Simulation summary

r2SCAN+rVV10 gives TaSiSe [No. 129] a nearest neighbours (Si–Si) of 2.41 Å, a nearest neighbours (Ta–Si) of 2.61 Å and a nearest neighbours (Ta–Se) of 2.72 Å.
DFT-r2SCAN gives Li2CdZnP2 [No. 160] a nearest neighbours (Zn–P) of 2.45 Å, a nearest neighbours (Li–P) of 2.47 Å and a nearest neighbours (Cd–P) of 2.60 Å.
DFT-r2SCAN predicts that ZrV4B2 [No. 65] has a nearest neighbours (B–B) of 1.78 Å, a nearest neighbours (V–B) of 2.33 Å and a nearest neighbours (Zr–B) of 2.58 Å.
DFT-r2SCAN predicts that AuVS2 [No. 194] has a nearest neighbours (Au–S) of 2.33 Å and a nearest neighbours (V–S) of 2.36 Å.
r2SCAN+rVV10 predicts that C16H18OS [P-1] has a nearest neighbours (C–H) of 1.08 Å, a nearest neighbours (C–O) of 1.21 Å, a nearest neighbours (C–C) of 1.34 Å and a nearest neighbours (C–S) of 1.78 Å.
r2SCAN+U predicts that Ca8ZnCo3Si8O28 [No. 81] has a nearest neighbours (Si–O) of 1.60 Å, a nearest neighbours (Zn–O) of 1.93 Å, a nearest neighbours (Co–O) of 1.95 Å and a nearest neighbours (Ca–O) of 2.39 Å.
r2SCAN+rVV10 predicts that SrCaSeS [No. 160] has a nearest neighbours (Ca–S) of 2.90 Å, a nearest neighbours (Ca–Se) of 2.96 Å and a nearest neighbours (Sr–S) of 3.00 Å.
r2SCAN+rVV10 predicts that SrAuVTe3 [No. 11] has a nearest neighbours (Au–Te) of 2.73 Å, a nearest neighbours (V–Te) of 2.78 Å and a nearest neighbours (Sr–Te) of 3.30 Å.
r2SCAN+rVV10 predicts that Rb2Au2TiS4 [No. 132] has a nearest neighbours (Ti–S) of 2.30 Å, a nearest neighbours (Au–S) of 2.51 Å and a nearest neighbours (Rb–S) of 3.44 Å.
DFT-r2SCAN gives WNi2Ru [No. 123] a nearest neighbours (Ni–Ni) of 2.57 Å and a nearest neighbours (W–Ru) of 2.57 Å.
r2SCAN+rVV10 predicts that Rb3Ac3NpSe8 [No. 166] has a nearest neighbours (Np–Se) of 2.87 Å, a nearest neighbours (Ac–Se) of 3.10 Å and a nearest neighbours (Rb–Se) of 3.47 Å.
DFT-r2SCAN gives FeZn [I4/mmm] a nearest neighbours (Fe–Fe) of 2.47 Å, a nearest neighbours (Fe–Zn) of 2.50 Å and a nearest neighbours (Zn–Zn) of 2.59 Å.
DFT-r2SCAN gives BaMgIn3 [No. 107] a nearest neighbours (Mg–In) of 2.85 Å and a nearest neighbours (Ba–In) of 3.72 Å.
DFT-r2SCAN predicts that Mn12Zn4CN3 [No. 123] has a nearest neighbours (Mn–N) of 1.92 Å, a nearest neighbours (Mn–C) of 1.96 Å and a nearest neighbours (Mn–Zn) of 2.73 Å.
r2SCAN+rVV10 predicts that Tl2SnGeCl6 [Cm] has a nearest neighbours (Ge–Cl) of 2.33 Å, a nearest neighbours (Sn–Cl) of 2.55 Å and a nearest neighbours (Tl–Cl) of 3.14 Å.
DFT-r2SCAN predicts that Ca3Pt2Zn2P4 [P-3m1] has a nearest neighbours (Pt–P) of 2.33 Å, a nearest neighbours (Zn–P) of 2.43 Å, a nearest neighbours (Ca–P) of 2.94 Å and a nearest neighbours (Ca–Pt) of 3.13 Å.
DFT-r2SCAN gives Ca2AgAu3 [No. 8] a nearest neighbours (Ag–Au) of 2.71 Å, a nearest neighbours (Au–Au) of 2.73 Å and a nearest neighbours (Ca–Au) of 3.13 Å.
DFT-r2SCAN gives D022 vanadium trialuminide [No. 139] a nearest neighbours (Al–Al) of 2.65 Å and a nearest neighbours (V–Al) of 2.65 Å.
DFT-r2SCAN predicts that La2PtAl6Ge4 [R-3m] has a nearest neighbours (Pt–Al) of 2.51 Å, a nearest neighbours (Al–Ge) of 2.54 Å and a nearest neighbours (La–Ge) of 3.07 Å.
r2SCAN+rVV10 predicts that C14H16O4Se [No. 15] has a nearest neighbours (C–H) of 1.09 Å, a nearest neighbours (C–O) of 1.22 Å, a nearest neighbours (C–C) of 1.34 Å and a nearest neighbours (C–Se) of 1.95 Å.
DFT-r2SCAN gives ZrNi9Sb2 [No. 123] a nearest neighbours (Ni–Ni) of 2.59 Å, a nearest neighbours (Ni–Sb) of 2.60 Å and a nearest neighbours (Zr–Ni) of 2.62 Å.
r2SCAN+U+rVV10 predicts that K2VI4Br2 [C2/m] has a nearest neighbours (V–Br) of 2.40 Å, a nearest neighbours (V–I) of 2.77 Å and a nearest neighbours (K–Br) of 3.51 Å.
r2SCAN+U predicts that Na2NiInF7 [Pnma] has a nearest neighbours (Ni–F) of 1.98 Å, a nearest neighbours (In–F) of 2.06 Å and a nearest neighbours (Na–F) of 2.22 Å.
r2SCAN+rVV10 predicts that C10H8Cu3I3N2S [No. 2] has a nearest neighbours (Cu–I) of 2.58 Å.
DFT-r2SCAN gives TaCo4Au [No. 216] a nearest neighbours (Co–Co) of 2.37 Å, a nearest neighbours (Ta–Co) of 2.79 Å and a nearest neighbours (Co–Au) of 2.80 Å.
DFT-r2SCAN gives VCoB [No. 189] a nearest neighbours (Co–B) of 2.06 Å and a nearest neighbours (V–B) of 2.28 Å.
DFT-r2SCAN predicts that Ag2ScSn3Se6 [No. 12] has a nearest neighbours (Sc–Se) of 2.72 Å, a nearest neighbours (Ag–Se) of 2.84 Å and a nearest neighbours (Sn–Se) of 2.84 Å.
DFT-r2SCAN gives Ta2Nb5V [No. 139] a nearest neighbours (Nb–Nb) of 2.82 Å, a nearest neighbours (Nb–V) of 2.82 Å and a nearest neighbours (Ta–Nb) of 2.85 Å.
r2SCAN+rVV10 gives C14H10O5 [P-1] a nearest neighbours (H–O) of 1.01 Å, a nearest neighbours (C–H) of 1.08 Å, a nearest neighbours (C–O) of 1.24 Å and a nearest neighbours (C–C) of 1.38 Å.
r2SCAN+rVV10 gives C20H30Br2Th [Fmm2] a nearest neighbours (C–H) of 1.09 Å, a nearest neighbours (C–C) of 1.42 Å, a nearest neighbours (Th–C) of 2.77 Å and a nearest neighbours (Th–Br) of 2.82 Å.
r2SCAN+rVV10 predicts that Sr2AgSb2 [No. 12] has a nearest neighbours (Ag–Sb) of 2.70 Å and a nearest neighbours (Sr–Sb) of 3.31 Å.
DFT-r2SCAN gives Sc3PtAg2 [No. 123] a nearest neighbours (Sc–Pt) of 2.85 Å and a nearest neighbours (Sc–Ag) of 2.94 Å.